Simulation summary

PbCdSn2Te4 [P2/m, no. 10] by DFT (r2SCAN) -> ΔE_f -0.35 eV atom⁻¹
Sn3InN [Pm-3m, no. 221] by DFT (r2SCAN) -> ΔE_f 0.52 eV atom⁻¹
Sc3RuIr2In3 [P-62m, no. 189] by DFT (r2SCAN) -> ΔE_f -0.66 eV atom⁻¹
Cu7Pb [Fm-3m] by vdW-DF2 -> ΔE_f 0.26 eV atom⁻¹